Computed values

With HSE, we obtain for Mg in an interstitial position in As$_2$Se$_3$ (No. 12) a nearest-neighbour Mg–Se distance, charge state +2 of 2.68 Å and a nearest-neighbour Mg–Se distance, charge state 0 of 2.53 Å.